DFT results

| Crystal | Symmetry | System | Theory | Energy of formation [eV per atom] | observed |
|---|---|---|---|---|---|
| Ni3Al2Si5 | I4/mmm | no spin | r2SCAN | -0.26 | - |
| MoP3S2 | P2/m, No. 10 | - | r2SCAN+rVV10 | -0.44 | - |
| AuK5P2 | P63/mmc, No. 194 | - | r2SCAN+rVV10 | -0.49 | - |
| YPd2In | Fm-3m | - | PBE | -0.82 | - |
| orthorhombic-I ZrO2 | Pbca | - | r2SCAN+rVV10 | -3.79 | ZrO2 (baddeleyite, P21/c): formation enthalpy = -1100.6 kJ/mol |
| CaRbAs | P-6m2, No. 187 | - | r2SCAN | -0.78 | - |
| MnBi2K2Te5 | Cm, No. 8 | - | r2SCAN | -0.68 | - |
| NaGeOsO6 | P312 | - | r2SCAN | -1.40 | - |